GeHfO4 (space group No. 65), at the lattice parameters of GeTiO4; PBE; mean electronic relative permittivity 4.467
spinel Y2CdS4, (001) in-plane biaxial strain of +1.5%; PBEsol (remark: doubtful); mean electronic relative permittivity 6.441; long-wavelength refractive index (mean over directions) 2.538
NbCl5 (space group No. 14); r2SCAN+D3(BJ); mean electronic relative permittivity 3.232; long-wavelength refractive index (mean over directions) 1.798
AlInN2 (space group R-3m); PBEsol; mean electronic relative permittivity 7.213